First-principles data

When Au$_3$Cu (Pmmn) is calculated with HISS, the calculated electronic band gap is 0.00 eV. Measurements on Au3Cu (ordered L1_2, Pm-3m) find a band gap of 0 eV (metallic, no gap).
When NbSnO4 (Cmmm) is calculated with PET-OMat-S (machine-learned potential), the K$_0$ is 171 GPa.
We ran HSE06@PBE on GaAl$_5$As$_6$ (Pmm2) ((001) biaxial strain, ε = +2.4%) and found that its calculated direct band gap is 1.795 eV.
When TiRh$_4$Zn$_2$Ge (I4mm) is calculated with HISS, the average DOS within approximately ±0.4 eV of the Fermi level is 0.198 states/eV per atom.
We ran rVV10 on Fe$_3$SnS$_2$ (P6$_3$/mmc) (remark: without LO-TO splitting) and found that its highest optical phonon frequency at Γ is 344 cm-1.
We ran DFT-r2SCAN on C6H8O4 (P1) (at 4 GPa) (remark: doubtful: the cell's symmetry or starting geometry may have kept it from a lower structure) and found that its conduction-band effective mass is 2.36 m0.
We ran SevenNet-0 (machine-learned potential) on MgTiN2 (R-3m) and found that its stiffness matrix element C44 is 83.07 GPa, its VRH Poisson's ratio is 0.253, its longitudinal sound speed in the polycrystalline material is 8.735 km/s, its polycrystalline transverse sound velocity is 5.024 km/s and its Debye temperature derived from elastic moduli is 772.3 K.
We ran PET-OMAD-S (machine-learned potential) on chalcopyrite ZnSnAs2 (I-42d) (+0.8% uniaxial strain along [110]) and found that its elastic strain energy is 0.346 meV/atom and its uniaxial stress σ (positive in tension) is 0.581 GPa.
We ran EAM (force field) on Ni$_3$Fe (Pmmm) and found that its Debye temperature derived from elastic moduli is 551.8 K. In experiments on Ni3Fe (phase not stated), the Debye temperature is 400 K (calorimetric, approximate value, specific heat).
When BaPd$_2$Sb$_2$ (C2/m) (at 3 GPa) is calculated with DFT-HSE06, the calculated electronic band gap is 0.00 eV.
When ScHfIrCo (F$\bar{4}$3m) (+2% biaxial strain parallel to (110), zero out-of-plane strain) is calculated with DFT-PBEsol, the m$_L$ (most magnetic element) is 0.050 μB, the elastic strain energy is 14.22 meV/atom and the half-trace of the in-plane stress tensor (compression negative) is 7.083 GPa.
We ran PBEsol+DMFT on TaCoNiGa (P$\bar{4}$2m) and found that its largest persistent d-electron local moment in the paramagnet is 0.516 μB, its max. instantaneous d moment is 1.475 μB and its m*/m$_{band}$ is 1.550.
We ran DFT-PBEsol on Hf$_3$Zr$_2$CrN$_6$ (P2/m) and found that its highest spin magnetic moment among all atomic sites is 0.003 μB.
When Pd$_7$Co (I4/mmm) is calculated with DFT-HSE06 (remark: not the ground state), the calculated electronic band gap is 0.00 eV.
When rock-salt ScP (Fm-3m) is calculated with DFT-HSE06 (remark: without LO-TO splitting), the highest optical phonon frequency at Γ is 301 cm-1.
When ordered Cd$_2$Ge$_{0.5}$Si$_{0.5}$O$_4$ (P2/m) (+2.4% biaxial strain parallel to (010), zero out-of-plane strain) is calculated with DFT-HSE06, the calculated direct band gap is 2.040 eV.